Within DFT-r2SCAN, PdRh5Te8 in F-43m is found to have a modulus of rigidity of 20.9 GPa, an elastic modulus of 58.6 GPa, a ν of 0.40, a density ρ of 8.13 g/cm^3, a K of 95.8 GPa and an elastic anisotropy (universal index) of 0.64.
Within DFT-r2SCAN, Pd6Cu2In in C2/m is found to have a density of electronic states at εF of 0.56 per eV per atom.